## MgGa₂GeN₄ (I4̄2m), temperature: 300
Boltzmann equation in PET-MAD, on a structure that the potential relaxed and DFT didn't results
average lattice thermal conductivity at room temperature from the Boltzmann transport equation with a machine-learned potential: 86.64 W/(m·K)
κ_ph at room temperature along the most thermally conductive direction, from the BTE using a machine learning potential (MLP): 87.24 W/(m·K)
min. principal κ_L (300 K, BTE, MLIP): 85.45 W/(m·K)
ratio of maximum to minimum directional lattice thermal conductivity at room temperature from the Boltzmann transport equation with a machine learning interatomic potential: 1.02
mean phonon thermal conductivity κ_ph at room temperature for isotopically pure material (Boltzmann transport, machine-learned force field): 94.41 W/(m·K)
average phonon linewidth as a percentage of frequency at room temperature from a BTE calculation with a machine learning potential (MLP): 0.39 %

## ordered GaSb₀.₈P₀.₂ (P2₁), temperature: 300
Boltzmann equation in PET-MAD, on a structure that the potential relaxed and DFT didn't results
average lattice thermal conductivity at room temperature from the Boltzmann transport equation with a machine-learned potential: 13.81 W/(m·K)
κ_ph at room temperature along the most thermally conductive direction, from the BTE using a machine learning potential (MLP): 14.25 W/(m·K)
min. principal κ_L (300 K, BTE, MLIP): 13.29 W/(m·K)
ratio of maximum to minimum directional lattice thermal conductivity at room temperature from the Boltzmann transport equation with a machine learning interatomic potential: 1.07
mean phonon thermal conductivity κ_ph at room temperature for isotopically pure material (Boltzmann transport, machine-learned force field): 13.99 W/(m·K)
average phonon linewidth as a percentage of frequency at room temperature from a BTE calculation with a machine learning potential (MLP): 0.48 %

## NaHf₄TiCo₅Sb₄Te₂ (P3m1), temperature: 300
Boltzmann equation in PET-MAD, on a structure that the potential relaxed and DFT didn't results
average lattice thermal conductivity at room temperature from the Boltzmann transport equation with a machine-learned potential: 4.48 W/(m·K)
κ_ph at room temperature along the most thermally conductive direction, from the BTE using a machine learning potential (MLP): 6.21 W/(m·K)
min. principal κ_L (300 K, BTE, MLIP): 1.00 W/(m·K)
ratio of maximum to minimum directional lattice thermal conductivity at room temperature from the Boltzmann transport equation with a machine learning interatomic potential: 6.20
mean phonon thermal conductivity κ_ph at room temperature for isotopically pure material (Boltzmann transport, machine-learned force field): 4.55 W/(m·K)
average phonon linewidth as a percentage of frequency at room temperature from a BTE calculation with a machine learning potential (MLP): 0.74 %

## BaLa₂B₂C₂N₂ (P2₁/c), temperature: 300
Boltzmann equation in PET-MAD, on a structure that the potential relaxed and DFT didn't results
average lattice thermal conductivity at room temperature from the Boltzmann transport equation with a machine-learned potential: 3.10 W/(m·K)
κ_ph at room temperature along the most thermally conductive direction, from the BTE using a machine learning potential (MLP): 3.75 W/(m·K)
min. principal κ_L (300 K, BTE, MLIP): 2.58 W/(m·K)
ratio of maximum to minimum directional lattice thermal conductivity at room temperature from the Boltzmann transport equation with a machine learning interatomic potential: 1.45
mean phonon thermal conductivity κ_ph at room temperature for isotopically pure material (Boltzmann transport, machine-learned force field): 3.11 W/(m·K)
average phonon linewidth as a percentage of frequency at room temperature from a BTE calculation with a machine learning potential (MLP): 2.41 %

## Rb₂UMoSb₂O₁₂ (P2₁), temperature: 300
Boltzmann equation in PET-OMat, on a structure that the potential relaxed and DFT didn't results
average lattice thermal conductivity at room temperature from the Boltzmann transport equation with a machine-learned potential: 1.14 W/(m·K)
κ_ph at room temperature along the most thermally conductive direction, from the BTE using a machine learning potential (MLP): 1.20 W/(m·K)
min. principal κ_L (300 K, BTE, MLIP): 1.09 W/(m·K)
ratio of maximum to minimum directional lattice thermal conductivity at room temperature from the Boltzmann transport equation with a machine learning interatomic potential: 1.10
mean phonon thermal conductivity κ_ph at room temperature for isotopically pure material (Boltzmann transport, machine-learned force field): 1.14 W/(m·K)
average phonon linewidth as a percentage of frequency at room temperature from a BTE calculation with a machine learning potential (MLP): 5.10 %

## FeAlBP₃O₁₂ (P6₃), temperature: 300
Boltzmann equation in PET-OMat, on a structure that the potential relaxed and DFT didn't results
remark: without scattering by spins
average lattice thermal conductivity at room temperature from the Boltzmann transport equation with a machine-learned potential: 4.96 W/(m·K)
κ_ph at room temperature along the most thermally conductive direction, from the BTE using a machine learning potential (MLP): 6.29 W/(m·K)
min. principal κ_L (300 K, BTE, MLIP): 4.29 W/(m·K)
ratio of maximum to minimum directional lattice thermal conductivity at room temperature from the Boltzmann transport equation with a machine learning interatomic potential: 1.47
mean phonon thermal conductivity κ_ph at room temperature for isotopically pure material (Boltzmann transport, machine-learned force field): 4.97 W/(m·K)
a-axis lattice thermal conductivity at room temperature (BTE, machine-learned potential): 4.29 W/(m·K)

## PbCu₂O₂ (C2/c), temperature: 300
Boltzmann equation in PET-MAD, on a structure that the potential relaxed and DFT didn't results
average lattice thermal conductivity at room temperature from the Boltzmann transport equation with a machine-learned potential: 3.09 W/(m·K)
κ_ph at room temperature along the most thermally conductive direction, from the BTE using a machine learning potential (MLP): 3.77 W/(m·K)
min. principal κ_L (300 K, BTE, MLIP): 2.62 W/(m·K)
ratio of maximum to minimum directional lattice thermal conductivity at room temperature from the Boltzmann transport equation with a machine learning interatomic potential: 1.44
mean phonon thermal conductivity κ_ph at room temperature for isotopically pure material (Boltzmann transport, machine-learned force field): 3.11 W/(m·K)
average phonon linewidth as a percentage of frequency at room temperature from a BTE calculation with a machine learning potential (MLP): 2.04 %

## ZnAl4P4S (R3m), temperature: 300, grain: 20
Boltzmann equation in PET-MAD, on a structure that the potential relaxed and DFT didn't results
average lattice thermal conductivity at room temperature from the Boltzmann transport equation with a machine-learned potential: 28.07 W/(m·K)
κ_ph at room temperature along the most thermally conductive direction, from the BTE using a machine learning potential (MLP): 34.87 W/(m·K)
min. principal κ_L (300 K, BTE, MLIP): 14.49 W/(m·K)
ratio of maximum to minimum directional lattice thermal conductivity at room temperature from the Boltzmann transport equation with a machine learning interatomic potential: 2.41
mean phonon thermal conductivity κ_ph at room temperature for isotopically pure material (Boltzmann transport, machine-learned force field): 28.46 W/(m·K)
average phonon linewidth as a percentage of frequency at room temperature from a BTE calculation with a machine learning potential (MLP): 0.59 %

## ZnGa2GeN4 (Pmn21), temperature: 300
Boltzmann equation in PET-MAD, on a structure that the potential relaxed and DFT didn't results
average lattice thermal conductivity at room temperature from the Boltzmann transport equation with a machine-learned potential: 92.25 W/(m·K)
κ_ph at room temperature along the most thermally conductive direction, from the BTE using a machine learning potential (MLP): 95.58 W/(m·K)
min. principal κ_L (300 K, BTE, MLIP): 89.96 W/(m·K)
ratio of maximum to minimum directional lattice thermal conductivity at room temperature from the Boltzmann transport equation with a machine learning interatomic potential: 1.06
mean phonon thermal conductivity κ_ph at room temperature for isotopically pure material (Boltzmann transport, machine-learned force field): 101.08 W/(m·K)
average phonon linewidth as a percentage of frequency at room temperature from a BTE calculation with a machine learning potential (MLP): 0.45 %

## CdAsP (I2₁2₁2₁), temperature: 300
Boltzmann equation in PET-MAD, on a structure that the potential relaxed and DFT didn't results
average lattice thermal conductivity at room temperature from the Boltzmann transport equation with a machine-learned potential: 3.60 W/(m·K)
κ_ph at room temperature along the most thermally conductive direction, from the BTE using a machine learning potential (MLP): 4.83 W/(m·K)
min. principal κ_L (300 K, BTE, MLIP): 2.75 W/(m·K)
ratio of maximum to minimum directional lattice thermal conductivity at room temperature from the Boltzmann transport equation with a machine learning interatomic potential: 1.75
mean phonon thermal conductivity κ_ph at room temperature for isotopically pure material (Boltzmann transport, machine-learned force field): 3.63 W/(m·K)
average phonon linewidth as a percentage of frequency at room temperature from a BTE calculation with a machine learning potential (MLP): 1.60 %

## K₂Sr₆Cd₇Ge₃₉ (R3), temperature: 300
Boltzmann equation in PET-MAD, on a structure that the potential relaxed and DFT didn't results
average lattice thermal conductivity at room temperature from the Boltzmann transport equation with a machine-learned potential: 0.32 W/(m·K)
κ_ph at room temperature along the most thermally conductive direction, from the BTE using a machine learning potential (MLP): 0.32 W/(m·K)
min. principal κ_L (300 K, BTE, MLIP): 0.32 W/(m·K)
ratio of maximum to minimum directional lattice thermal conductivity at room temperature from the Boltzmann transport equation with a machine learning interatomic potential: 1.00
mean phonon thermal conductivity κ_ph at room temperature for isotopically pure material (Boltzmann transport, machine-learned force field): 0.32 W/(m·K)
average phonon linewidth as a percentage of frequency at room temperature from a BTE calculation with a machine learning potential (MLP): 5.62 %

## NiPd₄O₅ (P4₂/m), temperature: 300
Boltzmann equation in PET-OMat, on a structure that the potential relaxed and DFT didn't results
remark: without scattering by spins
average lattice thermal conductivity at room temperature from the Boltzmann transport equation with a machine-learned potential: 42.73 W/(m·K)
κ_ph at room temperature along the most thermally conductive direction, from the BTE using a machine learning potential (MLP): 47.76 W/(m·K)
min. principal κ_L (300 K, BTE, MLIP): 40.22 W/(m·K)
ratio of maximum to minimum directional lattice thermal conductivity at room temperature from the Boltzmann transport equation with a machine learning interatomic potential: 1.19
mean phonon thermal conductivity κ_ph at room temperature for isotopically pure material (Boltzmann transport, machine-learned force field): 46.55 W/(m·K)
a-axis lattice thermal conductivity at room temperature (BTE, machine-learned potential): 40.22 W/(m·K)

## ZnAlON (R3m), temperature: 300, grain: 20
Boltzmann equation in PET-MAD, on a structure that the potential relaxed and DFT didn't results
average lattice thermal conductivity at room temperature from the Boltzmann transport equation with a machine-learned potential: 56.01 W/(m·K)
κ_ph at room temperature along the most thermally conductive direction, from the BTE using a machine learning potential (MLP): 60.61 W/(m·K)
min. principal κ_L (300 K, BTE, MLIP): 46.82 W/(m·K)
ratio of maximum to minimum directional lattice thermal conductivity at room temperature from the Boltzmann transport equation with a machine learning interatomic potential: 1.29
mean phonon thermal conductivity κ_ph at room temperature for isotopically pure material (Boltzmann transport, machine-learned force field): 61.78 W/(m·K)
average phonon linewidth as a percentage of frequency at room temperature from a BTE calculation with a machine learning potential (MLP): 0.52 %

## CaB₂O₄ (Pbcn), temperature: 300
Boltzmann equation in PET-MAD, on a structure that the potential relaxed and DFT didn't results
average lattice thermal conductivity at room temperature from the Boltzmann transport equation with a machine-learned potential: 4.39 W/(m·K)
κ_ph at room temperature along the most thermally conductive direction, from the BTE using a machine learning potential (MLP): 8.39 W/(m·K)
min. principal κ_L (300 K, BTE, MLIP): 2.12 W/(m·K)
ratio of maximum to minimum directional lattice thermal conductivity at room temperature from the Boltzmann transport equation with a machine learning interatomic potential: 3.96
mean phonon thermal conductivity κ_ph at room temperature for isotopically pure material (Boltzmann transport, machine-learned force field): 4.59 W/(m·K)
average phonon linewidth as a percentage of frequency at room temperature from a BTE calculation with a machine learning potential (MLP): 3.70 %

## CoIn3O6 (R-3), temperature: 300
Boltzmann equation in PET-MAD, on a structure that the potential relaxed and DFT didn't results
average lattice thermal conductivity at room temperature from the Boltzmann transport equation with a machine-learned potential: 14.76 W/(m·K)
κ_ph at room temperature along the most thermally conductive direction, from the BTE using a machine learning potential (MLP): 15.99 W/(m·K)
min. principal κ_L (300 K, BTE, MLIP): 12.29 W/(m·K)
ratio of maximum to minimum directional lattice thermal conductivity at room temperature from the Boltzmann transport equation with a machine learning interatomic potential: 1.30
mean phonon thermal conductivity κ_ph at room temperature for isotopically pure material (Boltzmann transport, machine-learned force field): 14.77 W/(m·K)
average phonon linewidth as a percentage of frequency at room temperature from a BTE calculation with a machine learning potential (MLP): 1.13 %

## CuPdO2 (I4122), temperature: 300
Boltzmann equation in PET-MAD, on a structure that the potential relaxed and DFT didn't results
average lattice thermal conductivity at room temperature from the Boltzmann transport equation with a machine-learned potential: 33.48 W/(m·K)
κ_ph at room temperature along the most thermally conductive direction, from the BTE using a machine learning potential (MLP): 33.92 W/(m·K)
min. principal κ_L (300 K, BTE, MLIP): 33.27 W/(m·K)
ratio of maximum to minimum directional lattice thermal conductivity at room temperature from the Boltzmann transport equation with a machine learning interatomic potential: 1.02
mean phonon thermal conductivity κ_ph at room temperature for isotopically pure material (Boltzmann transport, machine-learned force field): 34.89 W/(m·K)
average phonon linewidth as a percentage of frequency at room temperature from a BTE calculation with a machine learning potential (MLP): 0.90 %

## Ba11InSb9 (Iba2), temperature: 300
Boltzmann equation in PET-MAD, on a structure that the potential relaxed and DFT didn't results
average lattice thermal conductivity at room temperature from the Boltzmann transport equation with a machine-learned potential: 0.43 W/(m·K)
κ_ph at room temperature along the most thermally conductive direction, from the BTE using a machine learning potential (MLP): 0.47 W/(m·K)
min. principal κ_L (300 K, BTE, MLIP): 0.39 W/(m·K)
ratio of maximum to minimum directional lattice thermal conductivity at room temperature from the Boltzmann transport equation with a machine learning interatomic potential: 1.19
mean phonon thermal conductivity κ_ph at room temperature for isotopically pure material (Boltzmann transport, machine-learned force field): 0.43 W/(m·K)
average phonon linewidth as a percentage of frequency at room temperature from a BTE calculation with a machine learning potential (MLP): 2.95 %

## CsGaO₂ (I4̄2d), temperature: 300
Boltzmann equation in PET-MAD, on a structure that the potential relaxed and DFT didn't results
average lattice thermal conductivity at room temperature from the Boltzmann transport equation with a machine-learned potential: 1.43 W/(m·K)
κ_ph at room temperature along the most thermally conductive direction, from the BTE using a machine learning potential (MLP): 1.60 W/(m·K)
min. principal κ_L (300 K, BTE, MLIP): 1.10 W/(m·K)
ratio of maximum to minimum directional lattice thermal conductivity at room temperature from the Boltzmann transport equation with a machine learning interatomic potential: 1.45
mean phonon thermal conductivity κ_ph at room temperature for isotopically pure material (Boltzmann transport, machine-learned force field): 1.43 W/(m·K)
average phonon linewidth as a percentage of frequency at room temperature from a BTE calculation with a machine learning potential (MLP): 7.40 %

## AgZn₂InSn₂Te₈ (P4̄), temperature: 300
Boltzmann equation in PET-MAD, on a structure that the potential relaxed and DFT didn't results
average lattice thermal conductivity at room temperature from the Boltzmann transport equation with a machine-learned potential: 1.98 W/(m·K)
κ_ph at room temperature along the most thermally conductive direction, from the BTE using a machine learning potential (MLP): 2.23 W/(m·K)
min. principal κ_L (300 K, BTE, MLIP): 1.86 W/(m·K)
ratio of maximum to minimum directional lattice thermal conductivity at room temperature from the Boltzmann transport equation with a machine learning interatomic potential: 1.20
mean phonon thermal conductivity κ_ph at room temperature for isotopically pure material (Boltzmann transport, machine-learned force field): 2.00 W/(m·K)
average phonon linewidth as a percentage of frequency at room temperature from a BTE calculation with a machine learning potential (MLP): 1.41 %

## MgSe (Fm-3m), temperature: 300
Boltzmann equation in PET-MAD, on a structure that the potential relaxed and DFT didn't results
average lattice thermal conductivity at room temperature from the Boltzmann transport equation with a machine-learned potential: 10.34 W/(m·K)
κ_ph at room temperature along the most thermally conductive direction, from the BTE using a machine learning potential (MLP): 10.34 W/(m·K)
min. principal κ_L (300 K, BTE, MLIP): 10.34 W/(m·K)
ratio of maximum to minimum directional lattice thermal conductivity at room temperature from the Boltzmann transport equation with a machine learning interatomic potential: 1.00
mean phonon thermal conductivity κ_ph at room temperature for isotopically pure material (Boltzmann transport, machine-learned force field): 10.64 W/(m·K)
average phonon linewidth as a percentage of frequency at room temperature from a BTE calculation with a machine learning potential (MLP): 3.30 %

## LiLuSi (F4̄3m), temperature: 300
Boltzmann equation in PET-MAD, on a structure that the potential relaxed and DFT didn't results
average lattice thermal conductivity at room temperature from the Boltzmann transport equation with a machine-learned potential: 9.41 W/(m·K)
κ_ph at room temperature along the most thermally conductive direction, from the BTE using a machine learning potential (MLP): 9.41 W/(m·K)
min. principal κ_L (300 K, BTE, MLIP): 9.41 W/(m·K)
ratio of maximum to minimum directional lattice thermal conductivity at room temperature from the Boltzmann transport equation with a machine learning interatomic potential: 1.00
mean phonon thermal conductivity κ_ph at room temperature for isotopically pure material (Boltzmann transport, machine-learned force field): 9.45 W/(m·K)
average phonon linewidth as a percentage of frequency at room temperature from a BTE calculation with a machine learning potential (MLP): 1.42 %

## YScO₃ (P6₃cm), temperature: 300
Boltzmann equation in PET-MAD, on a structure that the potential relaxed and DFT didn't results
average lattice thermal conductivity at room temperature from the Boltzmann transport equation with a machine-learned potential: 10.55 W/(m·K)
κ_ph at room temperature along the most thermally conductive direction, from the BTE using a machine learning potential (MLP): 10.59 W/(m·K)
min. principal κ_L (300 K, BTE, MLIP): 10.47 W/(m·K)
ratio of maximum to minimum directional lattice thermal conductivity at room temperature from the Boltzmann transport equation with a machine learning interatomic potential: 1.01
mean phonon thermal conductivity κ_ph at room temperature for isotopically pure material (Boltzmann transport, machine-learned force field): 10.66 W/(m·K)
average phonon linewidth as a percentage of frequency at room temperature from a BTE calculation with a machine learning potential (MLP): 1.76 %
experiment: YScO3 (cubic sesquioxide, Ia-3): thermal conductivity = 4.1 W/(m K) (single crystal, undoped)

## LiCu₃Sn₂O₆ (C2/m), temperature: 300
Boltzmann equation in PET-MAD, on a structure that the potential relaxed and DFT didn't results
average lattice thermal conductivity at room temperature from the Boltzmann transport equation with a machine-learned potential: 8.13 W/(m·K)
κ_ph at room temperature along the most thermally conductive direction, from the BTE using a machine learning potential (MLP): 14.21 W/(m·K)
min. principal κ_L (300 K, BTE, MLIP): 4.12 W/(m·K)
ratio of maximum to minimum directional lattice thermal conductivity at room temperature from the Boltzmann transport equation with a machine learning interatomic potential: 3.45
mean phonon thermal conductivity κ_ph at room temperature for isotopically pure material (Boltzmann transport, machine-learned force field): 8.31 W/(m·K)
average phonon linewidth as a percentage of frequency at room temperature from a BTE calculation with a machine learning potential (MLP): 2.43 %

## MgGa₃ON₃ (P6₃mc), temperature: 300
Boltzmann equation in PET-MAD, on a structure that the potential relaxed and DFT didn't results
average lattice thermal conductivity at room temperature from the Boltzmann transport equation with a machine-learned potential: 39.03 W/(m·K)
κ_ph at room temperature along the most thermally conductive direction, from the BTE using a machine learning potential (MLP): 52.13 W/(m·K)
min. principal κ_L (300 K, BTE, MLIP): 32.49 W/(m·K)
ratio of maximum to minimum directional lattice thermal conductivity at room temperature from the Boltzmann transport equation with a machine learning interatomic potential: 1.60
mean phonon thermal conductivity κ_ph at room temperature for isotopically pure material (Boltzmann transport, machine-learned force field): 40.60 W/(m·K)
average phonon linewidth as a percentage of frequency at room temperature from a BTE calculation with a machine learning potential (MLP): 0.65 %